First-principles data

Crystal, Space group, Case, observed, Method, Remark, Static relative permittivity
magnesium zinc oxide (MgZn₇O₈), "P3m1, No. 156", -, -, PBEsol, doubtful, 9
InO₃Sb, "Pna2₁, No. 33", -, -, PBEsol, -, 40
GaInO₃ II, -, -1.5% strain applied along the [112̄0] axis, -, r²SCAN+D4, -, 12
calcium niobium oxide (Ca₂Nb₂O₇), "C2/m, No. 12", -, "Ca2Nb2O7 (P21): static permittivity = 45 (298 K, approximate, at 50 MHz)", r²SCAN+D3(BJ), -, 11
strontium indium tin oxide (SrIn₂SnO₆), "R3̄, No. 148", -, -, r2SCAN, -, 9
Cs₅CuO₂Te, "P4/mmm, No. 123", at a pressure of 1 GPa, -, PBEsol, doubtful, 11
Ca2Al4SeS7, Pm, -, -, r2SCAN, -, 10
lithium barium zirconium sulfide (Li₂Ba₂ZrS₅), "C2/m, No. 12", -, -, PBEsol, doubtful, 34